compound, space group, system, theory, heat of formation [eV/atom], measured
CaAlSiH, "P3m1, #156", -, HSE06, -0.43, -
potassium nitrite, "P2₁/c, #14", -, r2SCAN, -0.98, KNO2 (phase not stated): formation enthalpy = -370.3 kJ/mol (298 K)
B2 MgAg, "Pm3̄m, #221", -, PBE, -0.25, formation enthalpy = -37 kJ/mol
Zr2InN, P63/mmc, -, r2SCAN+rVV10, -1.27, -
Sn(NH₃)₂Br₂, "Fmm2, #42", -, r2SCAN+rVV10, -0.55, -
rocksalt lanthanum monotelluride, "Fm3̄m, #225", -, r2SCAN+rVV10, -1.84, "formation enthalpy = -279.2 kJ/mol (298 K, Knudsen effusion mass spectrometry)"
ZrTeS₂, "P2₁/m, #11", -, r2SCAN+rVV10, -1.28, -
H₈Si₇O₃F₆, "P1, #1", -, r2SCAN+rVV10, -1.61, -
BaPt₂B (barium platinum boride), "P4/mbm, #127", -, PBEsol, -0.52, -
LaRh₂B₂ (lanthanum rhodium boride), "I4/mmm, #139", -, r2SCAN, -0.72, -
BaAc₂BeO₅ (barium actinium beryllium oxide), "I4/mcm, #140", -, PBEsol, -3.08, -
elpasolite Cs₂NaLaF₆, "Fm3̄m, #225", -, r2SCAN, -3.54, -
rubidium niobate, "C2/m, #12", -, r2SCAN, -2.71, -
RbAlTiO₄ (rubidium aluminum titanium oxide), "Pnn2, #34", non-spin-polarized, r2SCAN, -3.05, -
Na₉Li₁₆Lu₆Ir₅ intermetallic, "P4/mmm, #123", -, r2SCAN, -0.28, -
Ba₂LaAlO₅ (barium lanthanum aluminum oxide), "Fmmm, #69", -, r2SCAN, -3.25, -